We ran GFN1-xTB (tight binding) on ε-Ti2N (space group P42/mnm) (+1% biaxial strain in the (001) plane) and found that its energy relative to the unstrained cell is 2.506 meV/atom and its mean in-plane stress, positive in tension is 2.641 GPa. We ran DFT (PBEsol) on orthorhombic GeO6Si2 (space group C222, #21) (+2% biaxial strain in the (010) plane, other dimensions held) and found that its energy relative to the unstrained cell is 9.789 meV/atom and its mean in-plane stress, positive in tension is 5.448 GPa. When CdHgS2 (space group P3m1) (+1.5% biaxial strain in the (0001) plane, other dimensions held) is calculated with DFT (LDA), the energy relative to the unstrained cell is 4.937 meV/atom and the mean in-plane stress, positive in tension is 2.078 GPa. We ran PET-OMat-S (machine-learned potential) on HfZrSi3 (space group Cc) (-3.6% biaxial strain in the (001) plane) and found that its energy relative to the unstrained cell is 22.97 meV/atom and its mean in-plane stress, positive in tension is -5.997 GPa.